First-principles data

DFT-LDA run on Y2Si3O9 in #193, in the unit cell of La2Si3O9 finished: hole mass (harmonic mean over directions) = 2.977 m_e
r2SCAN meta-GGA run on BaAl2TiO6 in #123 finished: hole mass (harmonic mean over directions) = 1.818 m_e
DFT-LDA run on AlInPAs in R3m, +1.6% biaxial strain in the (11-20) plane, other dimensions held finished: hole mass (harmonic mean over directions) = 0.163 m_e, mean in-plane stress, positive in tension = 2.611 GPa
DFT (PBE) run on MgZnSe2 in #156, ε_[11-20] = +2.25%, uniaxial finished: hole mass (harmonic mean over directions) = 0.348 m_e, energy relative to the unstrained cell = 2.045 meV/atom, uniaxial stress, positive in tension = 1.173 GPa
PBE+D3(BJ) run on HfCl4 in P2/c (remark: doubtful) finished: hole mass (harmonic mean over directions) = 1.780 m_e
DFT (PBE) run on CSi3O8 in #5 finished: hole mass (harmonic mean over directions) = 2.250 m_e
DFT (PBE) run on Sr3CdF8 in #221 finished: hole mass (harmonic mean over directions) = 3.872 m_e, shear modulus (Hill average) = 27.05 GPa, Young's modulus (Hill average) = 72.08 GPa, elastic constant C11 = 125.1 GPa, elastic constant C12 = 44.74 GPa
DFT (PBEsol) run on Ge2TiSnO6 in #160 finished: hole mass (harmonic mean over directions) = 2.054 m_e
DFT-LDA run on Mg3SeTe2 in #44 (remark: doubtful) finished: hole mass (harmonic mean over directions) = 0.723 m_e
DFT (PBEsol) run on Na2TaNbO6 in R3, +1% uniaxial strain along [0001] (remark: doubtful) finished: hole mass (harmonic mean over directions) = 3.133 m_e
DFT (PBEsol) run on Cs2PbSnCl6 in P4/mmm, +1.8% shear strain between [110] and [001] finished: hole mass (harmonic mean over directions) = 0.117 m_e, energy relative to the unstrained cell = 0.170 meV/atom, shear stress = 0.090 GPa
DFT-LDA run on NaLaTe2 in #166 finished: hole mass (harmonic mean over directions) = 0.670 m_e